First-principles data

DFT (r2SCAN) gives FeAl3 (Cmcm) a B_0 of 112 GPa.
DFT (r2SCAN) predicts that tetragonal SnZn3Pd4Ba2 (P-4m2) has a total DOS at the Fermi energy calculated with SOC of 0.50 per eV per atom.